Calculated properties

| Crystal | Space group | Functional | Specific surface energy [J m⁻²] |
|---|---|---|---|
| Ag2InGaTe2Se2(100) slab | P1 | r²SCAN | 0.30 |